Computed values

tetragonal RuIr₄Co₃ in P4/mmm by PET-OMat-S (machine-learned potential) → bulk modulus 251 GPa
tetragonal ordered CdS₀.₂₅Se₀.₅Te₀.₂₅ in I4̄2m by GGA-PBEsol → bulk modulus 51 GPa
rhombohedral Co₃Ga₂Al₂ in R3̄m by SevenNet-0 (machine-learned potential) → bulk modulus 152 GPa
Sr2RuGa in R3m by HSE → bulk modulus 26 GPa
monoclinic AgNCS in P2₁/m by r2SCAN+D3(BJ) → bulk modulus 37 GPa
BaNb2O6 in Pbam by GGA-PBEsol → bulk modulus 126 GPa
trigonal Tl₂TaCl₆ in P3̄m1 by GGA-PBEsol → bulk modulus 13 GPa
hexagonal TaRuCo in P6₃/mmc by GGA-PBEsol → bulk modulus 283 GPa
tausonite (strontium titanium trioxide) by HSE → bulk modulus 193 GPa; vs measured: bulk modulus = 174 GPa
orthorhombic Zr₃Mn₃Ir₃Si₂Ge in Imm2 by SevenNet-l3i5 (machine-learned potential) → bulk modulus 182 GPa
tetragonal MnGaGe in I4/mmm by GGA-PBEsol → bulk modulus 132 GPa
monoclinic SiS₂ (silicon(IV) sulfide) in P2₁/c by rVV10 → bulk modulus 20 GPa
tetragonal ScTi₂Ir₉ in P4/mmm by GGA-PBEsol → bulk modulus 306 GPa
monoclinic Mg₄Ag₆InHg in P2/m by r²SCAN → bulk modulus 77 GPa
tetragonal Tl₂SeI₄ in I4/mmm by GGA-PBEsol → bulk modulus 14 GPa
monoclinic Sb₆Se₂Te₇ in Cm by SevenNet-0+D3(BJ) (machine-learned potential) → bulk modulus 44 GPa
orthorhombic Fe₂Co₇Al₃ in Immm by GGA-PBEsol → bulk modulus 206 GPa
rhombohedral ordered In₀.₆Ga₀.₄As₀.₄Sb₀.₆ in R3m by GGA-PBEsol → bulk modulus 50 GPa
Zr6C3O2 in C2/m by MACE-MPA-0 (machine-learned potential) → bulk modulus 181 GPa
monoclinic LaTl₂BiSe₄ in P2/m by PET-OMat-S (machine-learned potential) → bulk modulus 35 GPa
tetragonal ordered Sn₀.₅Si₀.₅C₃ in I4̄ by GFN1-xTB (tight binding) → bulk modulus 289 GPa
Ti2Rh2AsP in P-4m2 by r²SCAN → bulk modulus 178 GPa
Ba2MgAsSb in Cmc21 by GGA-PBEsol → bulk modulus 33 GPa
monoclinic Sn₃Se₂S₄ in Cm by MACE-MPA-0+D3(BJ) (machine-learned potential) → bulk modulus 37 GPa
Mo2Br7Cl in Cm by rVV10 → bulk modulus 23 GPa
SrAu2SnSe4 in I222 by r²SCAN → bulk modulus 25 GPa
rhombohedral Nb₃Mo₃AgAl in R3 by GGA-PBEsol → bulk modulus 205 GPa
tetragonal Fe₄Co₅ in I4/mmm by EAM (force field) → bulk modulus 190 GPa
monoclinic Y₂ZnGe in C2/m by GGA-PBEsol → bulk modulus 74 GPa
Ti2Cr2CN3 in R-3m by MACE-MPA-0 (machine-learned potential) → bulk modulus 251 GPa
orthorhombic Ca₂CdAsBi in Cmc2₁ by MACE-MPA-0 (machine-learned potential) → bulk modulus 37 GPa
Ta5Pt in Cmmm by MACE-MPA-0 (machine-learned potential) → bulk modulus 224 GPa